DFT results

r²SCAN gives Bi substituting for Si (next to 4 Mo, 2 Si and 4 W) in W2Mo3Si3 in Ibam (8.33% Bi) a density of states within about 0.4 eV of the Fermi level of 0.579 states/eV per atom.
LAK gives cubic LaTiO3 in Pm-3m a density of states within about 0.4 eV of the Fermi level of 0.451 states/eV per atom.
rSCAN gives a B-on-N substitution (site 1 of 3) in Hf5ZrN6 in P-6m2 (16.7% B doping) a density of states within about 0.4 eV of the Fermi level of 0.322 states/eV per atom.
r²SCAN gives Mg2Y4Ni2CuAg in Amm2 a density of states within about 0.4 eV of the Fermi level of 0.721 states/eV per atom.